Calculated properties

chalcopyrite ZnGeN$_{2}$
functional: an optimally tuned hybrid (PBE-based)
tuned short-range Fock exchange fraction α: 21.3 %
mean-square spread of the Wannier orbital chosen for optimal tuning: 1.50 Å²

Ag$_{2}$KSbS$_{4}$ (space group I$\bar{4}$2m)
functional: an optimally tuned hybrid (PBE-based)
tuned short-range Fock exchange fraction α: 28.2 %
mean-square spread of the Wannier orbital chosen for optimal tuning: 1.98 Å²